First-principles data

compound & symmetry & theory & remark & density of states N(E) averaged over approximately E$_F$ ± 0.4 eV [states/eV per atom] \\
\hline
Sn3Si5 & P3m1 & DFT-LDA & doubtful & 0.170 \\